Calculated properties

Task: estimate the HISS result for the (001) surface of Mg2PdSn2 (I41/amd) (9.8 Å film) (remark: doubtful).
Answer: density of states within about 0.2 eV of the Fermi level 0.349 states/eV per atom

Task: estimate the DFT-PBEsol result for the (100) surface of TiTaSb (I4/mmm) (4.0 Å film).
Answer: density of states within about 0.2 eV of the Fermi level 1.333 states/eV per atom

Task: estimate the DFT (LDA) result for a (110)-oriented surface of intermetallic Mg₃AuAg₂ (P4/mmm, tetragonal) (film thickness 9.3 Å) (remark: doubtful).
Answer: density of states within about 0.2 eV of the Fermi level 0.305 states/eV per atom

Q: What does DFT-PBEsol give for a (112̄0)-oriented surface of barium ruthenium oxide BaRu₂O₆ (P3̄1m, trigonal) (film thickness 7.9 Å)?
A: The density of states within about 0.2 eV of the Fermi level is 0.468 states/eV per atom.